{"formula": "YRhSi", "sg": "Pnma", "case": "r2SCAN structure, axes b < a < c", "xc": "LAK + Boltzmann transport with a constant mean free path", "remark": "not checked against measurements", "transverse orbital magnetoresistance Δρ/ρ (averaged over three axes, with field times mean free path at 100 T nm) [%]": 0.49, "transverse orbital magnetoresistance Δρ/ρ (averaged over three axes, with field times mean free path at 1000 T nm) [%]": 20, "longitudinal orbital magnetoresistance Δρ/ρ (averaged over three axes, with field times mean free path at 100 T nm) [%]": 0.23, "longitudinal orbital magnetoresistance Δρ/ρ (averaged over three axes, with field times mean free path at 1000 T nm) [%]": 9.2}
{"formula": "unsupported 6-cation-layer ZrO2 (010) slab cleaved from the centrosymmetric orthorhombic Pbcn phase", "case": "indexed on a 5.0 × 5.6 × 5.2 Å cell, bare", "xc": "PBEsol on r2SCAN+rVV10 geometries", "remark": "not checked against measurements", "energy of the crystal that it was cut from relative to the bulk monoclinic (P21/c) phase [meV per cation]": 159.5}
{"formula": "dissociation of adsorbed O2 into 2 adsorbed O atoms on Al/Ni-terminated NiAl(110)", "xc": "rev-vdW-DF2", "remark": "this method missed its lab check; it probably has a faster way to split; no saddle, as the path falls straight to the products; a reactant or product has no intact minimum", "energy of the proposed path's top relative to the gas-phase reactant [eV]": -1.82}
{"formula": "cyclo[C(C(C)(CH2))CH(O)CHC(C)CHCH] adsorbed on Ru(0001)", "xc": "rev-vdW-DF2", "shortest bond from adsorbate C to surface Ru [Å]": 1.96, "shortest bond from adsorbate O to surface Ru [Å]": 2.00, "longest C-C bond length within the adsorbate [Å]": 1.53, "C-O bond length within the adsorbate [Å]": 1.41}
{"formula": "gaseous SbCl3(PH3)", "case": "name: trichloro(phosphine)antimony", "xc": "ωB97M-V//ωB97X-D3(BJ)", "Sb 5p share of the extra electron's orbital in the fragmented anion [%]": 76, "Cl 3p share of the extra electron's orbital in the fragmented anion [%]": 21, "root-mean-square radius of the extra electron's orbital in the fragmented anion [Å]": 2.0}
{"formula": "amorphous SiO2 with 4.1 OH/nm²", "case": "reaction O-[C3H9Si]* + RuCp2 → O-Ru(C5H5)* + [C3H9Si]C5H5 (RuCp2 = bis(cyclopentadienyl)ruthenium) at a full inhibitor layer of (dimethylamino)trimethylsilane (bound by SiMe3(NMe2) + H* → SiC3H9* + C2H7N; 2.8 per nm²), 1.45 nm² cell", "xc": "optB88-vdW//r2SCAN+rVV10", "remark": "not checked against measurements; a higher saddle may lie on the way; one patch of a glass that a learned potential made; the slab has a lower form", "transition-state energy (relative to the separated reactants) [eV]": 3.23, "activation barrier (from the adsorbed state) [eV]": 3.95}
{"formula": "gas-phase dissociation Zn(SMe)2 → Zn(SMe) + SMe", "xc": "CCSD(T)//ωB97X-D3(BJ)", "remark": "not checked against measurements", "bond dissociation energy at 0 K [eV]": 3.39}
{"formula": "(100)-oriented CsCl-type RuAl surface ending in a layer of Al and carrying one C adatom per simulation cell", "case": "142 Å² surface cell", "xc": "PBEsol + Boltzmann transport", "remark": "the same calculation in r2SCAN missed its lab check on pure metals; a wider cell would probably scatter more", "diffuseness 1 - p of electron scattering (share of drift momentum lost, 0 if specular)": 0.227, "added resistivity times thickness per surface of a thick film [μΩ cm nm]": 1.92, "diffuse-scattering cross-section per defect [Å²]": 30.5, "rise in resistivity times thickness over the clean surface's, scaled to one defect per nm² [μΩ cm nm]": 2.58}
{"formula": "low-density a-InGaZnO4 (ρ = 5.53 g/cm³)", "case": "O atom (neighbours Ga at 1.85 Å (which has 4 O), Zn at 1.89 Å (4 O), In at 2.10 Å (5 O)), defect-free, quenched sample 3", "xc": "DFT (r2SCAN)", "remark": "not checked against measurements; a learned potential made the glass", "initial-state O 1s binding-energy shift (relative to its element's mean in the defect-free film) [eV]": -0.26}
{"formula": "Lu-doped wurtzite GaN with Lu on 8.33% of cation sites", "case": "(0001) film at 0% biaxial strain, one quasi-random Ga44Lu4N48 cell", "xc": "r2SCAN+rVV10", "volume per cation site [Å³]": 23.38, "c/a ratio": 1.616, "mean internal parameter u": 0.3788, "mean in-plane stress (positive if tensile) [GPa]": 0.0}
{"formula": "cleavage of hydrogen from surface-bound CHOH, with HCO and H both staying adsorbed, on tetragonal MoSi2(112) terminated by silicon", "xc": "harmonic transition-state theory on r2SCAN+rVV10//rev-vdW-DF2", "remark": "the same calculation in rev-vdW-DF2 missed its lab check on barriers; the surface itself rearranges", "log10 of the forward rate constant in s⁻¹ (200 °C)": 5.3, "log10 of the forward rate constant in s⁻¹ (300 °C)": 6.8, "log10 of the forward rate constant in s⁻¹ (400 °C)": 7.8}
{"formula": "Si0.5Ge0.5(100)-(2×1), with one H on each dimer atom", "case": "etch step (*Ge)2SiH2 + H(g) → (*Ge)SiH3 + *Ge• (H• breaking the Si-Ge back bond, from the Si side; once the site has reacted with 1 H2), at a site where one Si atom starts bonded to H at 1.49, H at 1.49, Ge at 2.38, Ge at 2.38 Å, 1.22 nm² cell", "xc": "RPBE//r2SCAN+rVV10", "remark": "not checked against measurements; one random arrangement of the alloy", "reaction energy (from the separated reactants to the product) [eV]": -1.22}
{"formula": "fluorinated monoclinic ZrO2(-111), with 18.0 F per nm²", "case": "top Zr atom (originally bonded to already come out onto the surface, 6.4 Å from its site, and has 6 F) carrying 3 NMe2 (the surface has 3 F fewer), in a rebuilt form of the surface, 1.33 nm² cell", "xc": "r2SCAN+rVV10", "remark": "includes a rearrangement of the surface; the surface has many rebuilt forms, and lower ones may exist; the surface is metastable, as it has a lower form", "Bader charge of the Zr atom [e]": 2.44, "total Bader charge of the ligands [e]": -1.53, "outward displacement of the Zr atom [Å]": 0.22, "length of the Zr atom's shortest bond to the surface [Å]": 2.30, "number of the Zr atom's remaining bonds to the surface": 3}
{"formula": "gaseous ZnMe(dmae)", "case": "name: (2-dimethylaminoethoxo)(methyl)zinc", "xc": "binary-encounter-Bethe (BEB) theory on Hartree-Fock orbitals with an ωB97M-V threshold", "remark": "not checked against measurements", "total electron-impact ionization cross section at 10 eV [Å²]": 0.208, "total electron-impact ionization cross section at 12 eV [Å²]": 0.789, "total electron-impact ionization cross section at 15 eV [Å²]": 2.18, "total electron-impact ionization cross section at 20 eV [Å²]": 5.89, "total electron-impact ionization cross section at 30 eV [Å²]": 11.9, "total electron-impact ionization cross section at 50 eV [Å²]": 17.5}
{"formula": "the transition state of the gas-phase protolysis Zn(CH3)2 + HCOOH → Zn(HCOO)(CH3) + CH4", "case": "singlet path", "xc": "ωB97X-D3(BJ)", "Zn-C distance (breaking bond) [Å]": 2.11, "Zn-C Mayer bond order (breaking bond)": 0.63, "H-O distance (breaking bond) [Å]": 1.21, "H-O Mayer bond order (breaking bond)": 0.49, "Zn-O distance (forming bond) [Å]": 2.04, "Zn-O Mayer bond order (forming bond)": 0.41}
{"formula": "AlEt3 adsorbed on Si(110), with one H on each top Si atom", "case": "coverage 0.80 per nm², intact", "xc": "HSE06-D3//r2SCAN+rVV10", "remark": "not checked against measurements; counts from the monomer, though the vapour can be largely dimers", "adsorption energy (negative if bound) [eV]": -0.74}